Within CCSD(T)//ωB97X-D3(BJ), gaseous TaHF2 (name: difluorohydridotantalum) (remark: not checked against measurements) is found to have an anion vertical electron detachment energy (VEDE) of 1.00 eV. Within rev-vdW-DF2, a cluster of 2 Sb atoms on a 1L h-BN sheet (lowest-energy structure found, unreacted with the surface) (remark: the same calculation in r2SCAN+rVV10 missed its lab check) is found to have an Eb = [n E_adatom/slab − E_cluster/slab − (n − 1) E_slab]/n of 1.64 eV, an energy to remove one atom from the cluster as an isolated adatom of 3.28 eV and an average energy per atom needed to remove all atoms of the cluster from the surface to vacuum as free atoms of 1.81 eV. Within r²SCAN+rVV10, the reaction CuH* + Cl* → Cu vacancy + CuHCl(g) at a top Cu atom (originally bonded to 4 Cl) on CuCl2 surface with (001) orientation (simulation cell with a 1.67 nm² cross-section parallel to the surface) (remark: not checked against measurements; a lower magnetic state may exist; a state may be metastable) is found to have an etch product desorption energy of 3.78 eV. Within r2SCAN, the Σ5 (210)[001] symmetric tilt grain boundary in CsCl-type NiAl is found to have a r_void,max (void center to nearest nucleus) of 1.98 angstrom.